a free-standing (010) film of 7 cation layers cut from monoclinic (P21/c) Hf0.5Zr0.5O2, Hf and Zr in alternate planes, bare | HSE06 on r2SCAN+rVV10 geometries (remark: this method missed its lab check; the k-mesh can miss a band edge) | ionisation energy (from the bulk band edge, mean of both faces): 8.91 eV
vacuum-separated HfO₂ (111) slab containing 5 cation layers and constructed from the monoclinic structure (space group P21/c), adsorbate density 3 NH₃/49 Å² on each face | r2SCAN+rVV10 (remark: the same calculation in HSE06 missed its lab check; sensitive to the arrangement of H; the k-mesh can miss a band edge) | ionisation energy (from the bulk band edge, mean of both faces): 4.47 eV
Pca2_1 ZrO₂ (011) slab in vacuum (10 cation layers), bulk polarization along c, pristine surfaces, named by the polarization of the unrelaxed slab | r2SCAN+rVV10 (remark: not checked against measurements; the film left that phase as it relaxed, and what it became depends on the search; the k-mesh can miss a band edge) | ionisation energy (polarization's positive face): 6.18 eV | ionisation energy (polarization's negative face): 6.18 eV | electron affinity (polarization's positive face): 2.04 eV | electron affinity (polarization's negative face): 2.04 eV | computed band gap (counting any surface states): 4.14 eV